With r2SCAN+rVV10//rev-vdW-DF2, we obtain for the reaction SiH2I2* → SiHI2* + H* on Si-terminated CoSi2(111) precovered with 5.4 Co per nm² (1.12 nm² cell) (remark: the same calculation in rev-vdW-DF2 missed its lab check on clean surfaces' barriers; may include the slab's own magnetism; an adsorbed state may be short-lived; it may split as it lands; no saddle was found on the path) an E<sub>max</sub>(proposed path) − E(adsorbed reactant) of 0.15 eV. With r2SCAN+rVV10, we obtain for monolayer In<sub>2</sub>O<sub>3</sub> in the α-In<sub>2</sub>Se<sub>3</sub> structure (geometry optimized from a polar guess, CN 4 metal at the bottom and CN 6 metal at the top) (remark: not checked against measurements; the polar form has no barrier to reversal; another form is lower than the polar one) a geometric thickness (between the outermost planes of atomic centers) of 4.83 Å, a z<sub>X</sub>,mid − (z<sub>M1</sub> + z<sub>M2</sub>)/2 of 0.333 Å, an out-of-plane polarization P_2D (positive upward) of -22.03 pC/m and an electrostatic potential offset of the upper vacuum from the lower vacuum of -2.488 V. With transition-state theory on HSE06-D3(BJ)//r2SCAN+rVV10, we obtain for the reaction Sb(CH3)3(g) → Sb(CH3)2* + CH3* (dissociative adsorption; Sb(CH3)2 goes to the As atom and CH3 to the In atom) at two bonded surface atoms (bare In and bare As) on unpassivated clean InAs(110) surface (1.57 nm² surface cell) (remark: r2SCAN+rVV10 missed its lab check on barriers; a higher saddle may lie on the way) a lg(r/s⁻¹) per free surface site, gas → TS, 1 Torr, 400 °C of -5.7, a lg(r/s⁻¹) per free surface site, gas → TS, 1 Torr, 550 °C of -4.5, a lg(r/s⁻¹) per free surface site, gas → TS, 1 Torr, 700 °C of -3.6, a log10 of the rate constant in s⁻¹ from the adsorbed state at 400 °C of -2.6, a log10 of the rate constant in s⁻¹ from the adsorbed state at 550 °C of 0.2 and a log10 of the rate constant in s⁻¹ from the adsorbed state at 700 °C of 2.2. Calculations on GaAlAs<sub>2</sub> in the P-4m2 structure with 6.25% substitution of Ga by Mg (6.8×10²⁰ cm⁻³) (ordered alloy, periodically repeated neutral dopants, lattice constants fixed at the undoped r2SCAN values, no SOC) with HSE06 on r2SCAN geometries (remark: not checked against measurements) yield an ε<sub>v</sub> − ε<sub>F</sub> for the undoped host with a jellium background at matched hole concentration of 0.200 eV. With r2SCAN, we obtain for a substitutional bismuth impurity at the yttrium site in bixbyite yttrium oxide (Y site in a shell of 6 O, mean radius 2.28 Å, charge states 0 and -1 with net moments of 0 μB and 1 μB respectively) (remark: one charge is never the lowest (negative U); such energies were too low in their lab check) a vertical optical ionization energy, electron to the conduction band, initial charge state -1 of 1.92 eV. Calculations on the reaction SiH<sub>3</sub>CH<sub>3</sub>* → CH<sub>3</sub>* + SiH<sub>3</sub>* on Si-terminated TaSi<sub>2</sub>(10-12) whose surface already holds 3.9 N(CH<sub>3</sub>)<sub>2</sub> per nm² (surface cell area 1.53 nm²) with rev-vdW-DF2 (remark: this method missed its lab check on clean surfaces' barriers; the layer rearranges into a higher form than its reference, and a lower one may exist; only an estimate, as no saddle converged) yield a TS energy vs. gas-phase reactant of 2.05 eV. Calculations on an O atom (bonded to 4 Zn at 1.90 to 2.07 Å) in non-crystalline In-Zn oxide of metal composition In:Zn = 1:3 (melt-quench model no. 5, without defects) with r2SCAN with semicore states (remark: such values missed their lab check; a learned potential made the glass; the sign means little, as η is near 1) yield a ¹⁷O quadrupolar coupling constant C_Q of 2.00 MHz. Calculations on the reaction GeH4(g) + NH2* → NH(GeH3)* + H2(g) (exchange with a surface group; the two bonds swap partners) at a surface In atom on otherwise clean (10-10)-oriented InN surface (next to an H-covered N atom, in-plane cell area 1.61 nm²) with transition-state theory on HSE06-D3(BJ)//r2SCAN+rVV10 (remark: not checked against measurements; the surface rearranged as it relaxed) yield a lg(r/s⁻¹) per free surface site, gas → TS, 1 Torr, 400 °C of 2.0, a lg(r/s⁻¹) per free surface site, gas → TS, 1 Torr, 550 °C of 2.2, a lg(r/s⁻¹) per free surface site, gas → TS, 1 Torr, 700 °C of 2.3, a log10 of the rate coefficient in s⁻¹ for the barrier crossing out of an intermediate at 400 °C of 5.1, a log10 of the rate coefficient in s⁻¹ for the barrier crossing out of an intermediate at 550 °C of 6.5 and a log10 of the rate coefficient in s⁻¹ for the barrier crossing out of an intermediate at 700 °C of 7.5. Calculations on a substitutional magnesium impurity at the hafnium site paired with hydrogen in an interstitial position in HfO<sub>2</sub> (hafnium oxide) (space group Pca2<sub>1</sub>, orthorhombic) (charge 0, spin 1/2, about C1 symmetry, nucleus: Mg with 7 O at 2.05 to 2.41 Å and 1 H at 2.16 Å, part of the defect, 2.1 Å from the atom with the most spin) with HSE06 (remark: this charge is never the stable one; the electron may be partly the host's own; the isotropic part lacks core polarization) yield a magnesium-25 hyperfine interaction along the principal axis of weakest coupling of 2.32 MHz, a principal value of A(²⁵Mg) with the second-largest magnitude of 3.04 MHz and a ²⁵Mg HFC principal component A<sub>ii</sub> (largest in magnitude) of 3.05 MHz. Calculations on t-Hf<sub>0.5</sub>Zr<sub>0.5</sub>O<sub>2</sub>:Ba (P42/nmc) with 3.12% Ba on the cation sublattice and 1.56% charge-compensating V_O on the O sublattice (film constrained in plane to the (001) net of the polar phase, biaxially strained by -2%, own lowest-energy orientation, alloy modeled by one Zr<sub>16</sub>Hf<sub>15</sub>BaO<sub>63</sub> SQS) with r2SCAN (remark: the same calculation in r2SCAN+rVV10 missed its lab check; the tetragonal cell is distorted, and is tetragonal only on average) yield an energy relative to the polar orthorhombic Pca2_1 film of 43.7 meV per formula unit. Calculations on the reaction Ni(tmeda)Cl2* → Ni(CH3N(CH2)CH2CH2N(CH3)CH3)Cl2* + H* on Al/Ni-terminated NiAl(110) (tmeda: tetramethylethylenediamine) with optB88-vdW//rev-vdW-DF2 (remark: this method puts whole depositions too far uphill) yield a Δ<sub>r</sub>E for separately adsorbed species of -0.28 eV. Calculations on the etch step (*O)SiF3 + *Si-F → *O-*Si + SiF4(g) (SiF4 leaving, with a neighbour's F; once the site has reacted with 2 HF) on a-SiO<sub>2</sub> surface at a coverage of 4.1 F nm⁻² (reacting Si initially has nearest neighbors F at 1.56, 1.57 and 1.57 Å and O at 1.60 Å and loses its bond to the one at 1.60 Å, 1.45 nm² cell) with HSE06-D3(BJ)//r2SCAN+rVV10 (remark: r2SCAN+rVV10 missed its lab check on desorption; one patch of a glass that a learned potential made; one site of one small amorphous model; the surface is metastable, as it has a lower form) yield a ΔE<sub>r</sub> (final state: separated products) of 2.63 eV and an E<sub>des</sub> of the gaseous product of 0.46 eV.